compound; symmetry; case; functional; distance from the C atom to its nearest neighbour, O (charge +1) [Å]; displacement of the C atom from the lattice site (charge +1) [Å]; distance from the C atom to its nearest neighbour, O (charge -1) [Å]; displacement of the C atom from the lattice site (charge -1) [Å]
orthorhombic strontium bismuth tantalate; Cmc2_1, #36; substitutional C on the Bi site; DD-RSH-CAM; 1.24; 1.67; 1.13; 0.25